## bare Cu(111) versus methylated amorphous SiO2 (a model of SiOCH), with 2.8 Si-CH3 and 1.4 OH per nm², initial uptake of bis(ethylcyclopentadienyl)ruthenium after the inhibitor (diethylamino)trimethylsilane (100 Pa; a full layer wherever it stays), precursor at 10 Pa
transition-state theory on rev-vdW-DF2//r2SCAN+rVV10 (no better than guessing on published processes) results
remark: this method missed its lab check on sticking probabilities; first steps on ideal surfaces, not a film's selectivity; one patch of a glass that a learned potential made; the limits are for a further step that takes 1 s or no time; the slab may have a lower form; this approach missed its lab check on selectivity; uptake on Cu(111) may be too high
minimum log10 ratio of the uptake rate on Cu(111) to that on SiOCH at 150 °C: 21.1
minimum log10 ratio of the uptake rate on Cu(111) to that on SiOCH at 250 °C: 16.3
minimum log10 ratio of the uptake rate on Cu(111) to that on SiOCH at 350 °C: 13.6
upper limit of log10 of the uptake rate on Cu(111) over that on SiOCH at 150 °C: 23.3
upper limit of log10 of the uptake rate on Cu(111) over that on SiOCH at 250 °C: 18.1
upper limit of log10 of the uptake rate on Cu(111) over that on SiOCH at 350 °C: 15.0